First-principles data

Crystal  Space group  Theory  Result
KTaSe3  P63mc, hexagonal  r2SCAN+rVV10  avg. Bader charge (K) 0.86 e; avg. Bader charge (Ta) 1.84 e; avg. Bader charge (Se) -0.90 e
PdSiSeS2  C2/m, monoclinic  r2SCAN+rVV10  C11 35.9 GPa; C12 9.9 GPa; C13 12.1 GPa; C22 142 GPa; C23 18.6 GPa; C33 33.3 GPa